First-principles data

| compound | space group | case | theory | remark | energy of formation [eV per atom] | measured |
|---|---|---|---|---|---|---|
| NbTa₂Te₈W | Pmm2, orthorhombic | - | MS0 | doubtful: it includes the strain energy of another functional's geometry | -0.27 | - |
| CGe11Si2 | R3m | - | r2SCAN | - | 0.20 | - |
| Cs₂S₂Se | Cmc2₁, orthorhombic | - | r2SCAN | - | -1.00 | - |
| PbHfSe3 | Amm2 | - | RPA@r2SCAN | - | -0.91 | - |
| Co₂B (dicobalt boride) | I4/mcm, tetragonal | ferromagnetic | r2SCAN | doubtful | -0.20 | - |
| CsNaS₂Zn | C2/c, monoclinic | - | r2SCAN+D3(BJ) | doubtful: it includes the strain energy of another functional's geometry | -1.28 | - |
| Ag₅BaMg₅Sr | Pmmm, orthorhombic | - | r2SCAN | - | -0.20 | - |
| HgLuPb | P6₃/mmc, hexagonal | - | PBEsol | - | -0.26 | - |
| MoS₈Ti₂Zr | P2/m, monoclinic | - | r2SCAN+rVV10 | doubtful | -1.41 | - |
| AuIn₃P₂Te₂ | P4̄m2, tetragonal | - | PBEsol | - | -0.18 | - |
| AlGePt₂Sr | P4/nmm, tetragonal | - | PBEsol | - | -0.89 | - |
| HgPb₅Se₃Te₃ | P3m1, trigonal | - | HSE06 | - | -0.45 | - |
| LaOs2Cd2C | P4/mmm | - | PET-OMAD-S (machine-learned potential) | - | 0.12 | - |
| MgSe₆Sn₅ | C2/m, monoclinic | - | optPBE-vdW | doubtful: it includes the strain energy of another functional's geometry | -0.58 | - |
| VS | Fm-3m | - | RPA@PBEsol | not the ground state; doubtful: it includes the strain energy of another functional's geometry | -0.79 | VS (B8, P63/mmc): formation enthalpy -188 kJ/mol (298 K) |
| Nb4GaC2P | P-6m2 | - | AM05 | doubtful: it includes the strain energy of another functional's geometry | -0.77 | - |